* Ru(C2H4)Cp(CO)2 adsorbed on Ru(10-11): r²SCAN+rVV10//rev-vdW-DF2 (remark: the same calculation in rev-vdW-DF2 missed its lab check; a ligand is bound by another atom than usual; some starts fell apart, so it may be short-lived) formation energy (against Ru(s), CH4(g), H2O(g) and H2(g)) 7.37 eV
* NH₂NH adsorbed on Mo(110) with a precoverage of 7.1 NH nm⁻², 1.12 nm² of surface per periodic cell: rev-vdW-DF2 (remark: this method missed its lab check on clean surfaces; the layer rearranges into a lower form than its reference; the layer has a lower arrangement that the search missed; the search may have missed a lower arrangement of the layer) formation energy (against NH3(g) and H2(g)) 0.23 eV, change in adsorption energy from the clean surface (positive if weaker) 0.61 eV
* CCHCHCHCCH₂CH₂CO_ads on rhodium (111): r²SCAN+rVV10//rev-vdW-DF2 (remark: the same calculation in rev-vdW-DF2 missed its lab check; the slab's lower magnetic state isn't used) formation energy (against CH4(g), H2O(g) and H2(g)) 7.58 eV
* N₂ interstitial in melt-quenched amorphous InGaZnO₄ (quench rate: 270 K/ps), void-adjacent site where it sits as molecular N₂ in charge state 0, neither N bonded to a metal, E_F at the CBM, relative to N₂ gas: HSE06 (remark: a learned potential made the glass; not checked against measurements; without dispersion; one site in one model) formation energy (charge 0) 1.13 eV